## orthorhombic TiAl2 (010) surface [Cmmm], 12.1 Å film
r²SCAN results
N(E) within ~0.2 eV of EF: 0.444 states/eV per atom

## orthorhombic CuZnSn (110) surface [Fmmm], 4.5 Å film
GGA-PBEsol results
N(E) within ~0.2 eV of EF: 0.559 states/eV per atom

## rock-salt TiN (110) surface [Fm-3m], 8.9 Å film
GGA-PBE results
N(E) within ~0.2 eV of EF: 0.383 states/eV per atom

## BaAg2As2 [I4/mmm], (100) surface, 6.7 Å film
GGA-PBEsol results
N(E) within ~0.2 eV of EF: 0.445 states/eV per atom

## tetragonal GeAlAsSe (110) surface [P4/mmm], 16.4 Å film
AM05 results
N(E) within ~0.2 eV of EF: 0.205 states/eV per atom

## orthorhombic ordered Hf0.5Ti0.5Si2 (010) surface [Amm2], 5.4 Å film
GGA-PBE results
N(E) within ~0.2 eV of EF: 0.812 states/eV per atom

## NiZnSn2 [P-3m1], (11-20) surface, 4.2 Å film
GGA-PBEsol results
N(E) within ~0.2 eV of EF: 0.623 states/eV per atom

## LaNi2Ge2 [I4/mmm], (100) surface, 4.2 Å film
DFT-LDA results
N(E) within ~0.2 eV of EF: 0.898 states/eV per atom